Computed values

We ran PET-OMAD-S (machine-learned potential) on Ga2PSb (R3m) (on the lattice of Ga2AsSb) (remark: without LO-TO splitting) and found that its highest zone-center phonon is 315 cm⁻¹. When cubic perovskite CsCdF3 (#221) ((001) in-plane biaxial strain of +1%) is calculated with PET-OMat-S (machine-learned potential), the energy relative to the unstrained cell is 1.158 meV/atom and the mean in-plane stress, positive in tension is 0.957 GPa. We ran GFN1-xTB (tight binding) on Si3Ge7 (#8) and found that its shear modulus (Hill average) is 37.02 GPa, its Young's modulus (Hill average) is 95.27 GPa, its Poisson's ratio (Hill average) is 0.287, its Vickers hardness (empirical estimate) is 5.590 GPa, its longitudinal speed of sound in a polycrystal is 5.444 km/s and its transverse speed of sound in a polycrystal is 2.977 km/s. When Al3PAs2 (#156) is calculated with GFN1-xTB (tight binding) (remark: without LO-TO splitting), the highest zone-center phonon is 408 cm⁻¹.